Within r2SCAN meta-GGA, polar orthorhombic Hf0.5Zr0.5O2 (space group 29) with cation-site Mg at 3.12% and compensating O vacancies on 1.56% of the O sublattice ((111) film at -2% biaxial strain, one quasi-random Zr16Hf15MgO63 cell, single domain, axis 1 the long one and 3 along the polarization as counted from fluorite) (remark: not checked against measurements) is found to have an elastic constant C11 of 403 GPa, an elastic constant C22 of 407 GPa, an elastic constant C33 of 400 GPa, an elastic constant C23 of 138 GPa, an elastic constant C13 of 129 GPa and an elastic constant C12 of 163 GPa.